Computed values

When an adlayer of Cp on W(110) (1.14 nm² cell) is calculated with optB88-vdW//rev-vdW-DF2 (remark: not checked against measurements), the mean reaction energy per adsorbate for forming the adlayer from CH4(g) and H2(g), at 0.9 nm⁻² is 3.70 eV, the mean reaction energy per adsorbate for forming the adlayer from CH4(g) and H2(g), at 1.8 nm⁻² is 3.72 eV and the mean reaction energy per adsorbate for forming the adlayer from CH4(g) and H2(g), at 3.5 nm⁻² is 3.70 eV. When the NH* adlayer on Si–Ti-terminated C54-TiSi2(131) (cell axes a < b < c) (1.11 nm² of surface per periodic cell) is calculated with r²SCAN+rVV10//rev-vdW-DF2 (remark: not checked against measurements; the surface itself rearranges; at best metastable in rev-vdW-DF2; a forced packing, past saturation), the mean reaction energy per adsorbate for forming the adlayer from NH3(g) and H2(g), at 17.2 nm⁻² is -0.29 eV. We ran rev-vdW-DF2 on an adlayer of RuCp on Al-terminated RuAl(100) (1.61 nm² cell) (remark: not checked against measurements; a forced packing, past saturation; the program warned about an electronic state) and found that its average formation energy per adsorbate with respect to solid Ru, CH4 gas and H2 gas, 5.6 adsorbates/nm² is 6.69 eV. We ran RPBE//rev-vdW-DF2 on adsorbed CH3C on the (111) surface of rhodium (1.01 nm² of surface per periodic cell) (remark: a forced packing, past saturation) and found that its mean reaction energy per adsorbate for forming the adlayer from CH4(g) and H2(g), at 10.9 nm⁻² is 2.71 eV and its mean reaction energy per adsorbate for forming the adlayer from CH4(g) and H2(g), at 11.9 nm⁻² is 3.04 eV. When NH2 adlayer on Si-terminated CoSi2(111) (1.12 nm² of surface per periodic cell) is calculated with RPBE//rev-vdW-DF2 (remark: not checked against measurements; the surface itself rearranges; at best metastable in rev-vdW-DF2), the mean reaction energy per adsorbate for forming the adlayer from NH3(g) and H2(g), at 13.5 nm⁻² is 0.24 eV. We ran r²SCAN+rVV10//rev-vdW-DF2 on atomic N adlayer on Si-terminated Mo5Si3(110) (1.01 nm² of surface per periodic cell) (remark: not checked against measurements; the surface itself rearranges) and found that its mean energy of formation per adsorbate from N2(g) at 14.9 per nm² is -0.89 eV and its mean energy of formation per adsorbate from N2(g) at 17.9 per nm² is -0.78 eV. When Si/Mo(321) adlayer system with atomic Si (1.11 nm² of surface per periodic cell) is calculated with r²SCAN+rVV10//rev-vdW-DF2, the mean reaction energy per adsorbate for forming the adlayer from SiH4(g) and H2(g), at 0.9 nm⁻² is -1.89 eV, the mean reaction energy per adsorbate for forming the adlayer from SiH4(g) and H2(g), at 2.7 nm⁻² is -1.89 eV, the mean reaction energy per adsorbate for forming the adlayer from SiH4(g) and H2(g), at 5.4 nm⁻² is -1.85 eV, the mean reaction energy per adsorbate for forming the adlayer from SiH4(g) and H2(g), at 6.3 nm⁻² is -1.69 eV, the mean reaction energy per adsorbate for forming the adlayer from SiH4(g) and H2(g), at 8.1 nm⁻² is -1.49 eV and the mean reaction energy per adsorbate for forming the adlayer from SiH4(g) and H2(g), at 10.8 nm⁻² is -1.29 eV. We ran r²SCAN+rVV10//rev-vdW-DF2 on an adlayer of atomic Mo on Si-terminated hexagonal MoSi2(10-11) (1.07 nm² cell) (remark: not checked against measurements; the surface itself rearranges; lies above a mixture of thinner and denser layers in rev-vdW-DF2; may be far too high, as forms that rebuild the surface were set aside) and found that its E_f per adsorbate at 7.5 nm⁻² (average, referenced to bulk Mo) is 0.83 eV and its E_f per adsorbate at 9.4 nm⁻² (average, referenced to bulk Mo) is 0.75 eV.